First-principles data

KTlMoCl6 [No. 163] was studied in r2SCAN+U+rVV10, where its Mo-site V_zz equals 15.7 ×10²¹ V/m², its EFG asymmetry (Mo) equals 0.00, its Mo quadrupolar coupling magnitude equals 8.34 MHz, its highest NQR transition frequency for Mo equals 2.50 MHz, its Cl-site V_zz equals 12.5 ×10²¹ V/m² and its EFG asymmetry (Cl) equals 0.24.

CsLiBa2I6 [R3] was studied in r2SCAN+rVV10, where its Cs-site V_zz equals 4.53 ×10²¹ V/m², its EFG asymmetry (Cs) equals 0.00, its Cs quadrupolar coupling magnitude equals 0.376 MHz, its highest NQR transition frequency for Cs equals 0.081 MHz and its Li-site V_zz equals 0.00 ×10²¹ V/m².

Ni12SnGe3 [No. 123] was studied in r2SCAN, where its Sn-site V_zz equals 2.13 ×10²¹ V/m² and its EFG asymmetry (Sn) equals 0.00.

LuNiBC [No. 129] was studied in r2SCAN, where its C-site V_zz equals -1.54 ×10²¹ V/m² and its EFG asymmetry (C) equals 0.00.

Within r2SCAN+U, PbMgMn2F8 [Cmmm] is found to have a Mn-site V_zz of 3.56 ×10²¹ V/m², an EFG asymmetry (Mn) of 0.63, a Mn quadrupolar coupling magnitude of 28.4 MHz and a highest NQR transition frequency for Mn of 7.98 MHz.

Within r2SCAN, Y5MgZn6 [No. 71] is found to have a Mg-site V_zz of -0.40 ×10²¹ V/m², an EFG asymmetry (Mg) of 0.49, a Mg quadrupolar coupling magnitude of 1.91 MHz and a highest NQR transition frequency for Mg of 0.548 MHz.

Within r2SCAN+rVV10, Tl4La3InS8 [No. 166] is found to have a La-site V_zz of 6.88 ×10²¹ V/m², an EFG asymmetry (La) of 0.24, a La quadrupolar coupling magnitude of 34.3 MHz, a highest NQR transition frequency for La of 7.30 MHz, an In-site V_zz of 0.24 ×10²¹ V/m² and an EFG asymmetry (In) of 0.00.

Mn2ZrNbO8 [Cmmm] was studied in r2SCAN+U, where its Mn-site V_zz equals 4.38 ×10²¹ V/m², its EFG asymmetry (Mn) equals 0.67, its Mn quadrupolar coupling magnitude equals 35.0 MHz, its highest NQR transition frequency for Mn equals 9.77 MHz, its Zr-site V_zz equals -5.24 ×10²¹ V/m² and its EFG asymmetry (Zr) equals 0.81.